Crystal & System & Theory & Remark & Energy of the transition state relative to the gas-phase reactant [eV] \\
\hline
MoCl$_5$* → MoCl$_4$* + Cl* on Mo(110) already carrying 6.2 × 10¹⁴ O adatoms/cm² & lateral cell area: 1.12 nm² & rev-vdW-DF2 & this method missed its lab check on clean surfaces' barriers; the saddle has no imaginary mode on a rigid slab; the layer rearranges into a higher form than its reference, and a lower one may exist & -5.24 \\
H loss from cyclo[CH$_2$CH$_2$CH$_2$CH$_2$CH$_2$]* to the surface, giving cyclo[CH$_2$CH$_2$CH$_2$CH$_2$CH]* + H*, on Ru(10$\bar{1}$1) & - & RPBE//rev-vdW-DF2 & - & 0.94 \\
reaction Rh(cod)(Cp)* → Rh(cyclo[CH2CH2CHCHCH2CHCHCH])(Cp)* + H* on Rh(111) precovered with 1.3 (Cp) per nm² & 1.57 nm² cell, cod: 1,5-cyclooctadiene & optB88-vdW//rev-vdW-DF2 & the same calculation in rev-vdW-DF2 missed its lab check on clean surfaces' barriers; any barrier to entering the layer is left out & -0.57 \\